First-principles data

Formula  Symmetry  System  Functional  Result
Pd2Pt8In  C2/m  -  r2SCAN meta-GGA  Bader volume averaged over Pd sites 14.0 Å3; Bader volume averaged over Pt sites 16.3 Å3; Bader volume averaged over In sites 12.3 Å3
CrPSe  P2$_1$3, cubic  -  r2SCAN meta-GGA  Curie temp. 565 K; mean-field transition temperature T$_{MF}$ 725 K; Θ$_{CW}$ 725 K; total magnon bandwidth W$_{mag}$ 176 meV; spin-wave stiffness coefficient 375 meV Å²; exchange stiffness constant A$_{ex}$ 8.4 pJ/m
Rh$_2$ZnGa  Fm-3m, cubic  -  r2SCAN meta-GGA  bulk modulus K 209 GPa
Rb5PuO6  C2/m  -  r2SCAN meta-GGA  cell volume per atom 20 Å^3/atom
RbPd$_2$S$_3$  R-3m, rhombohedral  -  r2SCAN meta-GGA  effective mass of electrons in the (001) plane 0.40 m0; effective electron mass in the c direction 1.2 m0
Sc$_3$Pt$_2$CuIn$_3$  P-62m, hexagonal  -  r2SCAN meta-GGA  Sc 3d partial density of states at the Fermi level per eV per Sc atom 0.58; Pt 5d partial density of states at the Fermi level per eV per Pt atom 0.12; Cu 3d partial density of states at the Fermi level per eV per Cu atom 0.042; In 5s partial density of states at the Fermi level per eV per In atom 0.020; In 5p partial density of states at the Fermi level per eV per In atom 0.29
TaRh$_2$Zn  I4/mmm, tetragonal  -  r2SCAN meta-GGA  perceptual lightness L* 72; CIELAB a* 3; yellowness (b*) -5; CIELAB chroma C* 6
Ba$_6$SbAs$_2$P  P2$_1$/c, monoclinic  -  r²SCAN+rVV10  cell volume per atom 42 Å^3/atom
La$_3$YFe$_4$O$_{12}$  Pm, monoclinic  -  r²SCAN+U  nearest-neighbour bond length d(Fe–O) 1.99 Å; nearest-neighbour bond length d(Y–O) 2.28 Å; nearest-neighbour bond length d(La–O) 2.39 Å
RuTa$_2$O$_7$F  Cmmm, orthorhombic  -  r2SCAN meta-GGA  pressure coefficient of the band gap dE_g/dP 0.4 meV/GPa; calculated slope of E$_g$ versus the natural logarithm of volume -0.10 eV; calculated dE_g^dir/d ln V -0.37 eV; logarithmic volume derivative of the magnetic moment 0.33; bulk modulus 240 GPa
KBeScS3  Cmcm  -  r²SCAN + SOC  r2SCAN-calculated gap including spin-orbit effects 2.39 eV
Cs$_3$ClF$_6$  Immm, orthorhombic  -  r²SCAN shifted to the HSE06 gap  static refractive index n(0) 1.58; optical dielectric constant 2.49; 589 nm refractive index 1.60; static electronic birefringence 0.180; birefringence at a wavelength of 589 nm 0.195; V-number 42
CoFeSe$_4$  P2$_1$/c, monoclinic  -  r2SCAN meta-GGA  cell volume per atom 17 Å^3/atom
BiCuO$_2$  Immm, orthorhombic  -  r2SCAN meta-GGA  nearest-neighbour bond length d(Cu–O) 1.82 Å; nearest-neighbour bond length d(Bi–O) 2.18 Å
Hf$_4$Co$_7$Ge$_6$  Im-3m, cubic  -  r2SCAN meta-GGA  saturation magnetisation μ_0M_s 0.049 T; spin polarization at E$_F$ 95 %
Nb$_2$Mn$_3$Ni  R-3m, rhombohedral  -  r2SCAN meta-GGA  Bader volume averaged over Nb sites 15.9 Å3; Bader volume averaged over Mn sites 13.1 Å3; Bader volume averaged over Ni sites 14.3 Å3
Pb$_2$SnF$_8$  C2/m, monoclinic  -  r²SCAN shifted to the HSE06 gap  static refractive index n(0) 1.64; optical dielectric constant 2.68; 589 nm refractive index 1.66; static electronic birefringence 0.028; birefringence at a wavelength of 589 nm 0.029; V-number 41
LiScVCl$_6$  P-31c, trigonal  -  r²SCAN+U  energy above hull (E$_{hull}$) 13 meV/atom; mass per unit volume 2.63 g/cc
C$_2$H$_7$GdO$_8$S  P-1, triclinic  -  r²SCAN+rVV10  B/G 2.15; longitudinal speed of sound 5.07 km s⁻¹; shear wave velocity 2.72 km s⁻¹; v$_m$ 3.03 km s⁻¹; Debye temperature T$_D$ 434 K; κ$_{min}$ 1.3 W m⁻¹ K⁻¹
Mn$_5$Sb  Cmmm, orthorhombic  -  r2SCAN meta-GGA  Mn 3d orbital occupancy per atom 5.7; DOS-weighted average of E − E$_F$ over occupied Mn 3d states -3.09 eV; Sb 5s orbital occupancy per atom 1.7; DOS-weighted average of E − E$_F$ over occupied Sb 5s states -10.61 eV; Sb 5p orbital occupancy per atom 4.1; DOS-weighted average of E − E$_F$ over occupied Sb 5p states -4.37 eV
Sc$_3$AsPO  P2$_1$/m, monoclinic  -  r2SCAN meta-GGA  modulus of rigidity (G) 53.5 GPa; tensile modulus 133 GPa; Poisson's coefficient ν 0.24; mass per unit volume 3.76 g/cc; bulk modulus 84.6 GPa; Ranganathan–Ostoja-Starzewski anisotropy index 0.40
Rb$_3$Tl$_3$GeO$_8$  R-3m, rhombohedral  -  r²SCAN shifted to the HSE06 gap  static refractive index n(0) 2.01; optical dielectric constant 4.05; 589 nm refractive index 2.11; static electronic birefringence 0.157; birefringence at a wavelength of 589 nm 0.182; photon energy hν at the 1 per micron onset of direct absorption 2.85 eV
ScOsGe2  Pbam  189Os Mössbauer spectrum  r2SCAN meta-GGA  site-averaged isomer shift δ$_{IS}$ referenced to a ¹⁸⁹Ir source 0.53 mm/s
NiRh$_4$Ir  C2/c, monoclinic  -  r2SCAN meta-GGA  saturation magnetisation μ_0M_s 0.36 T; spin polarization at E$_F$ 6 %